DFT results

[DFT-r2SCAN] YAG (Y3Al5O12) in Ia-3d: lattice thermal conductivity in its best direction at 300 K by the Boltzmann equation in r2SCAN = 9.56 W/(m K)
[DFT-r2SCAN] Ruddlesden–Popper O7Sn2Sr3 in Cmc21: lattice thermal conductivity in its best direction at 300 K by the Boltzmann equation in r2SCAN = 2.79 W/(m K)
[r2SCAN+rVV10] CdZn2Te3 in Cc: lattice thermal conductivity in its best direction at 300 K by the Boltzmann equation in r2SCAN = 6.10 W/(m K)
[DFT-r2SCAN] BeHgTe2 in I-42d: lattice thermal conductivity in its best direction at 300 K by the Boltzmann equation in r2SCAN = 1.72 W/(m K), rise in the lattice thermal conductivity in r2SCAN at 300 K with one isotope of each element = 0.46 %
[DFT-r2SCAN] Ba2N3V in Cmce: lattice thermal conductivity in its best direction at 300 K by the Boltzmann equation in r2SCAN = 2.94 W/(m K)
[r2SCAN+rVV10] Be2MgSe3 in Cc: lattice thermal conductivity in its best direction at 300 K by the Boltzmann equation in r2SCAN = 20.19 W/(m K)
[DFT-r2SCAN] CF-type Al2CaO4: lattice thermal conductivity in its best direction at 300 K by the Boltzmann equation in r2SCAN = 22.20 W/(m K)
[DFT-r2SCAN] B2MgO4 in P21/c, temperature: 300: lattice thermal conductivity in its best direction at 300 K by the Boltzmann equation in r2SCAN = 3.85 W/(m K), mean lattice thermal conductivity with one isotope of each element at 300 K by the Boltzmann equation in r2SCAN = 3.62 W/(m K), share of the heat-carrying phonons' scattering that is by four-phonon collisions at 300 K by the Boltzmann equation in r2SCAN = 12.1 %, free path beyond which half of the heat is carried at 300 K by the Boltzmann equation in r2SCAN = 7.3 nm, lattice thermal conductivity along a at 300 K by the Boltzmann equation in r2SCAN = 3.17 W/(m K), lattice thermal conductivity along b at 300 K by the Boltzmann equation in r2SCAN = 3.71 W/(m K)
[DFT-r2SCAN] CuIn3P2S2 in P-4m2: lattice thermal conductivity in its best direction at 300 K by the Boltzmann equation in r2SCAN = 8.20 W/(m K)
[DFT-r2SCAN] Ga2O4Pb in Ama2: lattice thermal conductivity in its best direction at 300 K by the Boltzmann equation in r2SCAN = 1.32 W/(m K)
[DFT-r2SCAN] CuCdAlS3 in Cm: lattice thermal conductivity in its best direction at 300 K by the Boltzmann equation in r2SCAN = 6.88 W/(m K)
[DFT-r2SCAN] Ga2AsP in P-4m2, temperature: 300: lattice thermal conductivity in its best direction at 300 K by the Boltzmann equation in r2SCAN = 40.34 W/(m K), mean lattice thermal conductivity with one isotope of each element at 300 K by the Boltzmann equation in r2SCAN = 38.09 W/(m K), share of the heat-carrying phonons' scattering that is by four-phonon collisions at 300 K by the Boltzmann equation in r2SCAN = 8.8 %, free path beyond which half of the heat is carried at 300 K by the Boltzmann equation in r2SCAN = 357.6 nm, lattice thermal conductivity along a at 300 K by the Boltzmann equation in r2SCAN = 40.34 W/(m K), lattice thermal conductivity along b at 300 K by the Boltzmann equation in r2SCAN = 40.34 W/(m K); vs experiment: GaP0.5As0.5 (alloy, F-43m): thermal conductivity 0.14 W/(cm K) (polycrystal, 273 K, Te-, Se- or Si-doped, n = 2-4e18 cm-3)